Computed values

Task: estimate the hybrid DFT (HSE06) result for a neutral O vacancy (next to 1 Al and 2 Nb) in AlNbO4 [P21212] (24-atom cell, from the pure elements).
Answer: E_form 6.5 eV

Task: estimate the BEEF-vdW result for a neutral native titanium interstitial in TiPt5P [P4/mmm, No. 123] (28-atom cell, from the pure elements) (remark: doubtful: it includes the strain energy of another functional's geometry).
Answer: E_form 2.8 eV

Task: estimate the DFT (PBEsol) result for a neutral Au vacancy (site 2 of 2) in AuTlSb [Pna21] (24-atom cell, from the pure elements).
Answer: E_form 0.7 eV

Q: What does hybrid DFT (HSE06) give for a neutral missing aluminum atom in RuRhAlSi [F-43m, No. 216] (32-atom cell, from the pure elements) (remark: doubtful: it includes the strain energy of another functional's geometry)?
A: The E_form is 0.8 eV.